Computed values

Within PBEsol, ScAsO₄ (scandium arsenate) in P2/c, #13 is found to have a lowest zone-center optical phonon frequency (negative if imaginary) of 150.3 cm⁻¹, a one-third of the trace of the high-frequency dielectric tensor of 4.813 and a directionally averaged long-wavelength refractive index of 2.194.

MgGeSe₂ in P6₃mc, #186 was studied in r²SCAN+rVV10, where its lowest zone-center optical phonon frequency (negative if imaginary) equals 18.98 cm⁻¹.

WTa3C4 in Amm2 was studied in HSE06, where its lowest zone-center optical phonon frequency (negative if imaginary) equals 92.99 cm⁻¹.

Within HISS, Zn₂HgSeTe₂ in Imm2, #44 is found to have a lowest zone-center optical phonon frequency (negative if imaginary) of 33.42 cm⁻¹.

Within HSE06, yttrium zirconium copper germanide (YZrCu₂Ge₂) in P-6m2, #187 is found to have a lowest zone-center optical phonon frequency (negative if imaginary) of 103.5 cm⁻¹.

Ga₂In₃P₄Sb in R3m, #160 was studied in PET-OMat-S (machine-learned potential), where its lowest zone-center optical phonon frequency (negative if imaginary) equals 28.94 cm⁻¹.

NaSbSe2 in R-3m (-0.75% biaxial strain in the (11-20) plane) was studied in Hartree-Fock, where its lowest zone-center optical phonon frequency (negative if imaginary) equals -151.8 cm⁻¹.

Within rVV10, TaMoS3Te in P3m1 (-1% biaxial strain in the (0001) plane) is found to have a lowest zone-center optical phonon frequency (negative if imaginary) of 23.78 cm⁻¹.

lanthanum titanium platinum germanide (LaTiPt₂Ge₂) in P-3m1, #164 was studied in PBEsol, where its lowest zone-center optical phonon frequency (negative if imaginary) equals 52.32 cm⁻¹.

zinc tungsten nitride (ZnWN₂) in P6₃mc, #186 was studied in PBEsol, where its lowest zone-center optical phonon frequency (negative if imaginary) equals 51.05 cm⁻¹.

Within rVV10, MgGeZn₂O₄ in Pmm2, #25 (fixed MgSnZn₂O₄ cell) is found to have a lowest zone-center optical phonon frequency (negative if imaginary) of 82.49 cm⁻¹.

Within LDA, Si₃C in P-3m1, #164 is found to have a lowest zone-center optical phonon frequency (negative if imaginary) of 97.07 cm⁻¹.

H₄FeO₂Br₂ in C2/m, #12 was studied in LDA+U, where its lowest zone-center optical phonon frequency (negative if imaginary) equals 28.75 cm⁻¹.

Within HISS, VSi₂ (vanadium disilicide) in P6₂22, #180 (fixed HfSi₂ cell) is found to have a lowest zone-center optical phonon frequency (negative if imaginary) of -522.5 cm⁻¹.

Ag₃TeO₄F in P-43m, #215 was studied in PBEsol, where its lowest zone-center optical phonon frequency (negative if imaginary) equals 33.44 cm⁻¹.

Within HSE12s, sodium strontium tin telluride (Na₂SrSnTe₄) in I-42m, #121 is found to have a lowest zone-center optical phonon frequency (negative if imaginary) of 50.06 cm⁻¹.